Calculated properties

Task: estimate the RPBE result for the (101) surface of La4Zn3Bi8 (I-42m) (remark: on (101), next to Bi, La and Zn).
Answer: energy of H2's fragments side by side in RPBE 0.36 eV

Q: What does RPBE give for the TmMgAu(11-21) surface (P-62m) (remark: on the TmAu side of (11−21), next to Mg and Tm)?
A: The energy of H2's fragments side by side in RPBE is -0.97 eV.

Task: estimate the RPBE result for the chalcopyrite Ga0.5Al0.5N(1 1 0) surface (remark: on (110), next to Al and N).
Answer: energy of H2's fragments side by side in RPBE -1.10 eV

Task: estimate the RPBE result for the FeCo5Al4(1 1 0) surface (P4/mmm) (remark: on (110), next to Co).
Answer: energy of H2's fragments side by side in RPBE -1.06 eV

Q: What does RPBE give for the ScNi4P3(1 0 2) surface (P4/mmm) (remark: on (102), next to Ni, P and Sc)?
A: The energy of H2's fragments side by side in RPBE is 0.58 eV.

Task: estimate the RPBE result for the Ni6CuAl(1 1 2) surface (P4/mmm) (remark: on (112), next to Cu and Ni).
Answer: energy of H2's fragments side by side in RPBE -0.85 eV

Task: estimate the RPBE result for the YMg4Ga2(2 1 1) surface (P42/mnm) (remark: on (211), next to Mg and Y).
Answer: energy of H2's fragments side by side in RPBE -0.40 eV

Task: estimate the RPBE result for the YPdAg(1 3 0) surface (Cmcm) (remark: on (130), next to Pd and Y).
Answer: energy of H2's fragments side by side in RPBE -0.49 eV

Task: estimate the RPBE result for the Pt9Zn2Sb(0 0 1) surface (P4/mmm) (remark: on (001), next to Pt).
Answer: energy of H2's fragments side by side in RPBE -0.37 eV

Task: estimate the RPBE result for the (01-12) surface of LuCuO2 (R-3m) (remark: on (01−12), next to Cu, Lu and O).
Answer: energy of H2's fragments side by side in RPBE 0.53 eV

Q: What does RPBE give for the Hf2Sb3Te(2 0 -1) surface (Cm) (remark: on the Sb side of (20−1), next to Hf and Sb)?
A: The energy of H2's fragments side by side in RPBE is 0.71 eV.

Task: estimate the RPBE result for the TmPt2Cu(1 1 1) surface (P4/mmm) (remark: on (111), next to Pt).
Answer: energy of H2's fragments side by side in RPBE -0.68 eV

Task: estimate the RPBE result for the Ni3Ti-type HfPd3(0001) surface (remark: on the second side of (0001), next to Hf and Pd).
Answer: energy of H2's fragments side by side in RPBE -0.50 eV

Task: estimate the RPBE result for the Sc2Ni2Pb(0 1 0) surface (Cmmm) (remark: on the Sc side of (010), next to Ni and Sc).
Answer: energy of H2's fragments side by side in RPBE -1.52 eV

Task: estimate the RPBE result for the NiGeAs(1 1 0) surface (Pmn21) (remark: on (110), next to As and Ni).
Answer: energy of H2's fragments side by side in RPBE 0.64 eV

Q: What does RPBE give for the LaIr4B4(1 0 0) surface (P42/n) (remark: on (100), next to Ir and La)?
A: The energy of H2's fragments side by side in RPBE is -0.59 eV.